First-principles data

| crystal | space group | case | theory | remark | result |
|---|---|---|---|---|---|
| gas-phase reaction TiCl3(OMe) → TiCl2(OMe) + Cl | - | - | a collision-limit estimate on CCSD(T)//PBE0-D3(BJ) | not checked against measurements | log10 of an upper bound on the high-pressure rate constant in s⁻¹ at 200 °C -25.3; log10 of an upper bound on the high-pressure rate constant in s⁻¹ at 300 °C -17.8; log10 of an upper bound on the high-pressure rate constant in s⁻¹ at 400 °C -12.6 |
| bare Cu(100) | - | N atom (in FN; bonded to F, and to 4 Cu of the surface) of reacted NF3 (split into FN (on Cu) and 2 × F (on Cu)), coverage 0.99 per nm² | RPBE ΔSCF on r2SCAN+rVV10 geometries | its lab check passed, but had no case like this; other products may be lower | N 1s BE (vs. E_F, one-point calibration to experiment) 398.35 eV |
| SiHI2 adsorbed on Si-terminated tetragonal MoSi2(112) precovered with 1.8 C6H6 per nm² | - | 1.65 nm² cell | RPBE//rev-vdW-DF2 | the same calculation in rev-vdW-DF2 missed its lab check on clean surfaces | formation energy referenced to gas-phase HI, SiH4 and H2 -1.29 eV |
| TaN | P-62m | ε phase, (11-20)[0001] shear, other stress components relaxed | DFT-r2SCAN | - | true shear stress τ at γ = 1.4% 2.85 GPa; true shear stress τ at γ = 3.5% 7.07 GPa; true shear stress τ at γ = 7% 13.8 GPa; true shear stress τ at γ = 10.5% 19.7 GPa; true shear stress τ at γ = 14% 24.3 GPa; true shear stress τ at γ = 17.5% 26.4 GPa |